Q: What does GGA-PBEsol give for a neutral Au vacancy (VAu) in Ni2AuZn (P4/mmm, No. 123) (32-atom supercell, elemental reference states)?
A: The formation energy E_f is 2.0 eV.

Task: estimate the GGA-PBEsol result for a neutral Cu vacancy (13-fold site) in BaCu4As2 (R-3m) (28-atom cell).
Answer: average outward displacement of the defect's nearest neighbors -0.048 angstrom and greatest distance moved by any host atom 0.139 angstrom

Task: estimate the BLYP result for Ti substituting for Al (TiAl) in Sr3Al2P4 (C2/c, No. 15) (x_Ti = 25%).
Answer: total spin magnetic moment of the cell 0.999 Bohr magnetons and maximum site-projected spin moment 0.549 Bohr magnetons

Task: estimate the HSE result for Li substituting for Pd (next to 4 Ag, 2 La and 6 Pd) in LaPd5Ag2 (C2/m) (1 in 20) (remark: doubtful: the average over energy may be far from the value at the Fermi level itself, and can even change the other way).
Answer: electronic density of states near the Fermi level (within about 0.4 eV) 0.173 states/eV per atom

Task: estimate the rVV10 result for ordered Pb2CdO2Br0.5Cl1.5 (P1, No. 1).
Answer: ΔHf -1.3 eV/atom

Q: What does r²SCAN give for Zr2NbCN2(11-20) (P-3m1, No. 164) (thickness t = 9.6 Å)?
A: The surface energy per unit area is 2.7 J/m^2.

Q: What does r²SCAN give for a neutral F interstitial in Mg2Cd4S3Se3 (P2/m) (24-atom cell)?
A: The total spin magnetic moment of the cell is 1 Bohr magnetons and the maximum site-projected spin moment is 0.293 Bohr magnetons.

Q: What does HSE12s give for Hf5NiSb3 (P6_3/mcm, No. 193)?
A: The electronic density of states near the Fermi level (within about 0.4 eV) is 0.499 states/eV per atom.